Crystal; Space group; Theory; Remark; Result
trigonal CaMg2As2 (0001) on cubic Xe (111); -; r2SCAN+rVV10 with HSE06 band edges; -; "valence offset (film less substrate) 4.93 eV; conduction offset (film less substrate) -0.201 eV"
orthorhombic NdGaO3 (001) with a cubic ScPt (110) overlayer; -; r2SCAN+rVV10; this method failed a lab check: work of separation; work of separation 2.60 J/m²
Ga0.875In0.125As/Al0.0625Ga0.9375As0.625Sb0.375 heterojunction on GaAs(001); -; HSE06 + spin-orbit coupling; -; "electron barrier from the first layer into the second 0.300 eV; hole barrier from the first layer into the second -0.460 eV; calculated first layer's gap 1.09 eV; calculated second layer's gap 0.930 eV"
rhombohedral NaInSe2 (10-14) with a hexagonal TaS2 (0001) overlayer; -; r2SCAN+rVV10; this method failed a lab check: work of separation; work of separation 0.336 J/m²
cubic NbRh3 (100) with an orthorhombic SrNbO3 (010) overlayer; -; r2SCAN+rVV10; -; "work of separation 3.76 J/m²; shortest distance across 2.09 Å; contact potential -3.05 eV"
InSr; No. 221; r2SCAN meta-GGA; -; "density 5.03 g/cm³; energy above competing phases 24 meV/atom; cohesive energy 2.64 eV/atom; states at Fermi level 0.51 per eV per atom"
cubic ZrO2 (111) with a cubic NaF (100) overlayer; -; r2SCAN+rVV10; -; "work of separation 0.603 J/m²; shortest distance across 2.17 Å; interface dipole -1.92 eV"
tetragonal AgAlTe2 (110) with a cubic Mo (110) overlayer; -; r2SCAN+rVV10; this method failed a lab check: work of separation; work of separation 1.91 J/m²